Calculated properties

Q: What does r2SCAN+U give for NaCr2Cl6 (C2/m, no. 12)?
A: The formation energy is -1.52 eV per atom.

Q: What does r²SCAN give for Nb2AuC (R3m, no. 160) (remark: metallic, and in good metals electrons carry most of the heat)?
A: The electronic thermal conductivity by Wiedemann Franz at 300 K is 19 W/(m K), the bulk over shear modulus is 3.01, the longitudinal sound speed is 5.15 km/s, the transverse sound speed is 2.47 km/s, the mean sound speed is 2.78 km/s, the Debye temperature is 336 K and the minimum lattice thermal conductivity is 0.92 W/(m K).